Calculated properties

At the r2SCAN meta-GGA level, Cr2Na2Se6Sn (C2/m) shows a Néel transition temperature of 51 K, a mean-field transition temperature T_MF of 130 K, a paramagnetic Curie–Weiss temperature of 74 K, an energy width of the spin-wave spectrum of 48 meV, a highest magnon speed of 6.2 km s⁻¹ and a smallest spin wave velocity of 0.98 km s⁻¹. At the r2SCAN meta-GGA level, PdZrF6 (P-31c) shows a Néel transition temperature of 15 K, a mean-field transition temperature T_MF of 20 K, a paramagnetic Curie–Weiss temperature of -25 K, an energy width of the spin-wave spectrum of 5.6 meV, a highest magnon speed of 4.0 km s⁻¹ and a smallest spin wave velocity of 3.3 km s⁻¹.